DFT results

1. TiPt2S6 in R-3, no. 148, 6 GPa: GFN1-xTB (tight binding) (remark: doubtful: it relaxed to a cell whose proportions differ from the given one's by over 8%) mean atomic volume 15.3 Å^3/atom
2. IrCu5 in P4/mmm, no. 123: GGA-PBEsol softest optical mode frequency at q = 0 (negative if unstable) 79.05 1/cm